Computed values

(11-20)-oriented In5Te2SeS2 surface (space group #166), film thickness 4.1 Å / PBEsol / work function: 4.8 eV